Simulation summary

ordered Hf0.5Zr0.5Pt3 (P6_3/mmc) by DFT (r2SCAN) => colour CIELAB (L*) 79, colour CIELAB (a*) 1, colour CIELAB (b*) -1, colour CIELAB (C*) 2
Sr2NiAuP2 (strontium nickel gold phosphide) (P-6m2) by DFT (r2SCAN) => colour CIELAB (L*) 68, colour CIELAB (a*) -7, colour CIELAB (b*) 9, colour CIELAB (C*) 11
Li2Nd2Ge3 (lithium neodymium germanide) (Cmcm) by DFT (r2SCAN) => colour CIELAB (L*) 75, colour CIELAB (a*) -1, colour CIELAB (b*) 3, colour CIELAB (C*) 3
Zr6RuSe2 (P-62m) by DFT (r2SCAN) => colour CIELAB (L*) 80, colour CIELAB (a*) 1, colour CIELAB (b*) 2, colour CIELAB (C*) 3
YbAu3 (Pmmn) by DFT (r2SCAN) => colour CIELAB (L*) 86, colour CIELAB (a*) -3, colour CIELAB (b*) 13, colour CIELAB (C*) 14
Y6C2AsSe3 (C2/m) by DFT (r2SCAN) => colour CIELAB (L*) 62, colour CIELAB (a*) -2, colour CIELAB (b*) 3, colour CIELAB (C*) 3
HfCu4ZnAl2 (R-3m) by DFT (r2SCAN) => colour CIELAB (L*) 78, colour CIELAB (a*) 1, colour CIELAB (b*) 1, colour CIELAB (C*) 2
NbPd15Sn4 (P4/mmm) by DFT (r2SCAN) => colour CIELAB (L*) 85, colour CIELAB (a*) -1, colour CIELAB (b*) 5, colour CIELAB (C*) 5
HfZrSi (hafnium zirconium silicide) (P-62m) by DFT (r2SCAN) => colour CIELAB (L*) 81, colour CIELAB (a*) -5, colour CIELAB (b*) 19, colour CIELAB (C*) 20
Sc3PdAl3Ge2 (P-62m) by DFT (r2SCAN) => colour CIELAB (L*) 77, colour CIELAB (a*) -2, colour CIELAB (b*) 2, colour CIELAB (C*) 3
Cs2Au3H6 (cesium gold hydride) (C2/m) by DFT (r2SCAN) => colour CIELAB (L*) 44, colour CIELAB (a*) 10, colour CIELAB (b*) -14, colour CIELAB (C*) 17
MgTiPt4Zn2 (P4/mmm) by DFT (r2SCAN) => colour CIELAB (L*) 76, colour CIELAB (a*) 2, colour CIELAB (b*) -4, colour CIELAB (C*) 4
Sr2Pt3 (Cmce) by DFT (r2SCAN) => colour CIELAB (L*) 73, colour CIELAB (a*) -2, colour CIELAB (b*) 0.00, colour CIELAB (C*) 2
NiAs-type RhBi by DFT (r2SCAN) => colour CIELAB (L*) 76, colour CIELAB (a*) 4, colour CIELAB (b*) 9, colour CIELAB (C*) 10
Sc2Pd9Te (scandium palladium telluride) (P4/mmm) by DFT (r2SCAN) => colour CIELAB (L*) 79, colour CIELAB (a*) 2, colour CIELAB (b*) -5, colour CIELAB (C*) 5
intermetallic ScNi2Al (P6_3/mmc) by DFT (r2SCAN) => colour CIELAB (L*) 73, colour CIELAB (a*) 0.00, colour CIELAB (b*) 1, colour CIELAB (C*) 1
SrPd9As2 (I41/amd) by DFT (r2SCAN) => colour CIELAB (L*) 83, colour CIELAB (a*) -2, colour CIELAB (b*) 3, colour CIELAB (C*) 4
GaHf4S8 (gallium hafnium sulfide) (R-3m) by DFT (r2SCAN) => colour CIELAB (L*) 58, colour CIELAB (a*) 2, colour CIELAB (b*) -12, colour CIELAB (C*) 12
YbFe6Ge6 (ytterbium iron germanide) (P6/mmm) by DFT (r2SCAN) => colour CIELAB (L*) 77, colour CIELAB (a*) -1, colour CIELAB (b*) 4, colour CIELAB (C*) 5
Y2Ir3GaSi4 (yttrium iridium gallium silicide) (P-4m2) by DFT (r2SCAN) => colour CIELAB (L*) 74, colour CIELAB (a*) 4, colour CIELAB (b*) 7, colour CIELAB (C*) 8
YbOs2Si2 (ytterbium osmium silicide) (I4/mmm) by DFT (r2SCAN) => colour CIELAB (L*) 68, colour CIELAB (a*) 5, colour CIELAB (b*) 3, colour CIELAB (C*) 6
ScZr3C2 (scandium zirconium carbide) (P-3m1) by DFT (r2SCAN) => colour CIELAB (L*) 63, colour CIELAB (a*) 12, colour CIELAB (b*) -4, colour CIELAB (C*) 13
intermetallic MoCr4Al (F-43m) by DFT (r2SCAN) => colour CIELAB (L*) 84, colour CIELAB (a*) -3, colour CIELAB (b*) 0.00, colour CIELAB (C*) 3
Zr3Ni2Si4 (zirconium nickel silicide) (C2/m) by DFT (r2SCAN) => colour CIELAB (L*) 76, colour CIELAB (a*) 1, colour CIELAB (b*) 4, colour CIELAB (C*) 4